Formula, Symmetry, Case, Theory, Result
ScTiP2, P4/mmm, -, PBEsol, minimum optical phonon frequency ω_min at the Γ point (imaginary modes negative) 150.2 cm⁻¹
MgGa2GeO6, R3, -, r2SCAN, calculated Eg (direct) 3.968 eV
Pb4Ge7C5, Pm, -, PBEsol, calculated energy band gap 0.0 eV
MgHg2Zn3Te6, Pmm2, at 3 GPa, PBEsol, orientationally averaged effective hole mass (harmonic average) 0.161 m_e
MnMoP2, P63/mmc, -, LDA (VWN), electronic DOS in a window of about ±0.2 eV centered on the Fermi energy 0.569 states/eV per atom; maximum spin magnetic moment on a single atom 1.676 μB
CdZnGeSe4, I-4, -4.5% biaxial strain in the (001) plane, HSE06, "calculated Eg (direct) 1.867 eV; E(ε) − E(0) 28.36 meV per atom; average in-plane normal stress (+ tensile, − compressive) -4.106 GPa"
TaMnNi6, P4/mmm, -, PET-OMat-S (machine-learned potential), K0 194 GPa
C16H15, P-1, at 2 GPa, DD-RSH-CAM, calculated energy band gap 2.3 eV